Compound  Space group  System  Theory  Remark  Result  experiment
Sn₂Mg  C2/m, no. 12  (110)-oriented surface, 12.3 Å slab  MACE-MPA-0 (machine-learned potential)  -  surface energy γ 0.42 J/m²  -
Mo₆W₃NbTa₂  Immm, no. 71  -  DFT (PBEsol)  -  mean atomic volume 15.9 A^3/atom  -
LiMn3Pt4Sn4  P-43m  -  PBEsol+DMFT  -  largest long-lived d-shell local moment in the paramagnetic state 3.858 Bohr magnetons; largest instantaneous d-shell magnetic moment 3.966 Bohr magnetons  -
Ti7Nb3  C2/m  -  DFT (PBEsol)  without LO-TO splitting  top zone-centre optical mode 248 cm^-1  -
Ga₃Y₇N₂  P2/m, no. 10  aluminum substituting for gallium (16-fold site), substituted fraction x = 1/6  SG4  -  DOS within ~0.4 eV of E_F 0.468 states/eV per atom  -
PdKH  Cmcm, no. 63  (100)-oriented surface, 5.4 Å slab  HSE06 hybrid DFT  -  surface energy γ 0.28 J/m²  -
Hf₅Sb₃  Fmmm, no. 69  neutral hafnium-site vacancy (11-fold site), 32-atom supercell  rev-vdW-DF2  -  DOS within ~0.4 eV of E_F 0.573 states/eV per atom  -
HgCuAgGeS₄  I4̄, no. 82  platinum substituting for copper, substituted fraction x = 1/4  r2SCAN meta-GGA  -  substitution energy 1.80 eV  -
V₂Te  P4/nmm, no. 129  iodine substituting for tellurium, substituted fraction x = 1/8  vdW-DF2  -  DOS within ~0.4 eV of E_F 0.986 states/eV per atom  -
Ta6S11Br  P3  far pair  rVV10  doubtful: the cells may differ in a second way, such as a distortion that only some of them made, so their differences needn't come from the stated change  energy change ΔE on forming the pair from isolated defects -0.214 eV  -
CaB₂NbO₆  R3̄, no. 148  neutral boron-site vacancy, 40-atom supercell  r2SCAN meta-GGA  -  average outward displacement of the defect's nearest neighbors 0.333 Å; maximum change in position of a host atom 0.357 Å  -
CdMgTe₂  Cm, no. 8  antimony substituting for cadmium (site 1 of 2), substituted fraction x = 1/12  DFT (PBEsol)  -  cell spin magnetic moment 1 Bohr magnetons; highest spin magnetic moment among all atomic sites 0.366 Bohr magnetons  -
NbMo3Se6Te2  P3m1  I substituting for Te (site 1 of 2), 1 in 8  r2SCAN-L  -  DOS within ~0.4 eV of E_F 0.361 states/eV per atom  -
Hf2Ta2TeS3Se4  Cm  -  HSE06+D3(BJ)  doubtful: it includes the strain energy of another functional's geometry  enthalpy of mixing ΔH_mix from the P2/m end members HfTaS₂Se₂ and HfTaTe₂Se₂ 7.076 meV atom⁻¹  -
Ga7As5Sb2  Cm  Te substituting for Sb (site 1 of 2), 1 in 6  r2SCAN meta-GGA  -  cell length a 7.140 Å; unit-cell parameter b 4.122 Å; lattice parameter c 23.61 Å; average nearest-neighbor distance at the 4-coordinate dopant site 2.702 Å; volume change per atom 0.865 %  -
Lu3TeSe2H3  R32  -  DFT (PBEsol)  -  total (electronic + ionic) dielectric constant 15.7  -
ScSeS  P2₁, no. 4  (100)-oriented surface, 3.7 Å slab  MACE-MPA-0 (machine-learned potential)  doubtful: the cell's symmetry or starting geometry may have kept it from a lower structure  surface energy γ 0.41 J/m²  -
PdIr₂Zr  P4/mmm, no. 123  -  r2SCAN meta-GGA  -  DOS within ~0.4 eV of E_F 0.662 states/eV per atom  -
TaZr₂HfN₄  P3m1, no. 156  -  mBEEF  -  DOS within ~0.4 eV of E_F 0.327 states/eV per atom  -
Mn₂GeS₄  I4₁/amd, no. 141  -  BLYP  -  DOS within ~0.4 eV of E_F 0.677 states/eV per atom; spin polarization near E_F -47.24 %; highest spin magnetic moment among all atomic sites 1.729 Bohr magnetons  Mn2GeS4 (orthorhombic, Pnma): ordered moment 4.7 μB (for Mn, 4.2 K)
Ni3P  Cmcm  -  r2SCAN meta-GGA  -  cell length a 3.351 Å; unit-cell parameter b 7.789 Å; lattice parameter c 6.581 Å; mass per unit volume 8.006 g/cm^3; mean nearest-neighbor separation 2.243 Å; shortest interatomic distance d_min 2.223 Å  Ni3P (I-4): density 7.66 g/cm³ (X-ray)
Hg₃Cd₄Se₂Te₅  P1, no. 1  neutral cadmium-site vacancy (site 4 of 4), 28-atom cell, chemical potentials of the pure elements  DFT (PBEsol)  -  formation energy 2.21 eV  -
Bi₂Pd₉Pt  P4/mmm, no. 123  neutral native bismuth interstitial, 24-atom cell, chemical potentials of the pure elements  SevenNet-0 (machine-learned potential)  doubtful: the cell, or its vacuum, may be too small for this result  formation energy 2.05 eV  -
MoTiZr₃C₅  Cm, no. 8  -  r2SCAN meta-GGA  -  cell length a 5.586 Å; unit-cell parameter b 3.225 Å; lattice parameter c 13.30 Å  -
RuIr2Co  P4/mmm  (110) surface, 5.7 Å film  optPBE-vdW  doubtful  magnetic moment per atom 0.30 μ_B/atom  -
CuSr₂O₂ClBr  I4mm, no. 107  lanthanum substituting for strontium (site 1 of 2), substituted fraction x = 1/10  DFT (PBEsol)  -  substitution energy -1.61 eV  -
SnPd  P6₃/mmc, no. 194  -  N12  -  calculated band gap 0.00 eV  SnPd (B31, Pnma): band gap 0 eV (a metal, no gap)
TaLa₂N₃O  Immm, no. 71  (100)-oriented surface, 9.9 Å slab  HISS  doubtful: it includes the strain energy of another functional's geometry  surface energy γ 1.48 J/m²  -
Sc3PdAl3Si2  P-62m  (10-10) surface, 11.4 Å film  r2SCAN+D3(BJ)  -  surface energy γ 1.71 J/m²  -
Zn₃HgCdTe₅  R3m, no. 160  (112̄0)-oriented surface, 8.8 Å slab  r2SCAN+D4  -  calculated band gap 1.74 eV  -
BaTiRhP2  I-4m2  (100) surface, 5.9 Å film  BEEF-vdW  doubtful: it includes the strain energy of another functional's geometry  surface energy γ 1.39 J/m²  -
ZnTlLiSe₂  C2/m, no. 12  (010)-oriented surface, 4.1 Å slab  DFT (PBEsol)  -  surface energy γ 0.33 J/m²  -